First-principles data

compound & space group & functional & spectral reflectance R(λ) at 450 nm [%] & spectral reflectance R(λ) at 550 nm [%] & spectral reflectance R(λ) at 633 nm [%] & spectral reflectance R(λ) at 650 nm [%] \\
\hline
orthorhombic Pt$_{2}$GaCrO$_{8}$ & Cmmm & r²SCAN & 27 & 23 & 21 & 21 \\
SrCaSb4 & Pm & r2SCAN+rVV10 & 52 & 54 & 51 & 50 \\
tetragonal NiAgZn$_{6}$ & P4/mmm & r²SCAN & 65 & 67 & 67 & 67 \\
hexagonal ScZrCSe & P$\bar{6}$m2 & r²SCAN & 40 & 42 & 38 & 40 \\
rhombohedral ScHf$_{4}$C$_{3}$N$_{2}$ & R$\bar{3}$m & r²SCAN & 35 & 35 & 28 & 29 \\
monoclinic Ta$_{8}$W$_{2}$Ru & C2/m & r²SCAN & 55 & 59 & 60 & 60 \\
orthorhombic Ca$_{8}$Pt$_{3}$Au$_{2}$ & Cmmm & r²SCAN & 54 & 55 & 66 & 67 \\
tetragonal CaNi$_{2}$Sn$_{2}$ & I4/mmm & r²SCAN & 42 & 41 & 38 & 39 \\